| Compound | Symmetry | Case | Theory | Electron effective mass [m_e] |
|---|---|---|---|---|
| Sn3Zn4GeO12 | #8 | - | DFT-PBE | 0.29 |
| Mo4S3Te2Se3 | Pm | - | GLLB-SC | 0.58 |
| BiSbTe3 | R3m | sheet, 3 layers | PBE+D3(BJ) | 0.09 |
| TiZrLi4Si2O10 | #99 | - | DFT-PBEsol | 1.85 |